First-principles data

| Crystal | Symmetry | System | Theory | Remark | ⁹¹Zr nuclear quadrupole coupling constant (NQCC) [MHz] |
|---|---|---|---|---|---|
| monoclinic zirconium oxide | - | pair made of La replacing Zr and Ti replacing Zr, charge -2, spin 1/2, about C1 symmetry, nucleus: Zr with 7 O at 2.05 to 2.32 Å, 3.55 Å from the atom with the most spin | DD-PBE0 on HSE06 geometries | not checked against measurements | -30.9 |
| ordered Hf0.5Zr0.5O2 | Pc, no. 7 | pair made of Sr replacing Hf and W replacing Hf, polar orthorhombic phase, Hf and Zr in alternate (001) planes, charge -2, spin 1, about C1 symmetry, nucleus: Zr with 7 O at 2.04 to 2.25 Å, 3.43 Å from the atom with the most spin | r2SCAN on HSE06 geometries | not checked against measurements | 18.8 |